Simulation summary

orthorhombic MnO5Sr2Ti [Ima2, #46] was studied in r²SCAN+U, where its ρ_calc equals 4.82 g cm⁻³ and its E_hull (compound itself excluded from the hull) equals 42 meV atom⁻¹.
monoclinic CoMg2O8Ta2 [C2/c, #15] was studied in r²SCAN+U, where its ρ_calc equals 6.87 g cm⁻³ and its E_hull (compound itself excluded from the hull) equals 17 meV atom⁻¹.